Computed values

PBEsol run on (111)-oriented antifluorite diberyllium boride surface, 7.9 Å film finished: electron work function = 4.17 eV
rev-vdW-DF2 run on W4TeS3Se4 [#6] finished: V/N = 20.4 Å^3/atom
vdW-DF-cx run on Fe-Ni compound FeNi4 [#71], (001)-oriented surface, 6.1 Å film finished: electron work function = 4.78 eV; vs measured: FeNi4 (Fm-3m): work function = 5 eV
PBE run on Nb5CN4 [#87], neutral V_Nb (next to 1 C and 5 N), 30-atom cell finished: electronic DOS in a window of about ±0.4 eV centered on the Fermi energy = 0.355 states/eV per atom
HSE06@PBE run on monoclinic indium(II) selenide [#12], atomically thin sheet, 3 layers finished: calculated minimum direct band gap = 2.010 eV; vs measured: bulk InSe (rhombohedral, R3m): smallest direct gap = 1.35 eV
PBE0 run on yttrium scandium aluminum nitride (Y2ScAlN4) [#10] finished: calculated maximum gap around the Fermi energy = 2.003 eV, calculated electronic gap between occupied and empty levels = 2.003 eV
PBE run on silver strontium nitride (AgSrN) [#131], S_N, 1 in 8 finished: a-axis lattice constant = 4.171 angstrom, lattice constant c = 7.306 angstrom, ⟨d_NN⟩ (dopant site, 2-fold coordination) = 2.307 angstrom, volumetric strain based on volume per atom = 4.862 %
PW91 run on Fe-Pt-Ni compound Fe2PtNi9 [#164] finished: electronic DOS in a window of about ±0.4 eV centered on the Fermi energy = 1.074 states/eV per atom, spin polarization around the Fermi energy = -56.03 %, max. atomic spin moment m_s = 2.945 Bohr magnetons